Simulation summary

Eu2SbI (#166); r²SCAN; modulus of elasticity in shear: 17 GPa; Young modulus: 42 GPa